DFT results

HSE06 (relaxed in HSE06) + transition-state theory with r2SCAN prefactors run on a-In-W-O (In:W = 5:1) containing an H_i defect (remark: a learned potential made the glass; the activation energy is too high, to judge by measurements on In-Ga-Zn oxides) finished: standard deviation over samples of the activation energy of the defect's diffusivity at charge +1, 100 to 400 °C = 0.24 eV
HSE06 (relaxed in HSE06) + transition-state theory with r2SCAN prefactors run on an O vacancy in amorphous In-Ga-Zn oxide (In:Ga:Zn = 1:1:2) (remark: a learned potential made the glass; not checked against measurements) finished: standard deviation over samples of the activation energy of the defect's diffusivity at charge +2, 100 to 400 °C = 0.19 eV
HSE06 + transition-state theory with r2SCAN prefactors run on hydrogen interstitial in low-density a-InGaZnO4 with a density of 4.75 g cm⁻³ (remark: a learned potential made the glass; the activation energy is too high, to judge by measurements) finished: standard deviation over samples of the activation energy of the defect's diffusivity at charge +1, 100 to 400 °C = 0.27 eV